Computed values

Compound & Symmetry & Method & Remark & Result \\
\hline
Mo₃S₅Se & No. 146 & GFN1-xTB (tight binding) & doubtful: it relaxed to a cell whose proportions differ from the given one's by over 8% & CBM effective mass 1.57 m_0 \\
GaB₃N₃P & No. 160 & HSE06 & - & calculated energy gap 0.83 eV \\
In₄SbP₃ & No. 8 & PBEsol & - & bulk elastic modulus 58 GPa \\
HfNbP & P-62m & PBEsol & - & lowest optical-branch frequency at the BZ center (negative for an imaginary mode) 67.36 cm^-1 \\